According to r²SCAN, rhombohedral C3 Ge7 Si6 (R3m) (at 6 GPa) has a cell length a of 3.566 Å, a unit-cell edge length c of 71.93 Å, a crystal density of 4.483 g/cc, an average nearest-neighbor distance ⟨dNN⟩ of 2.143 Å, a shortest C–neighbor distance in the first coordination shell of 1.962 Å and a distance from carbon to the furthest atom in its first coordination sphere of 2.139 Å.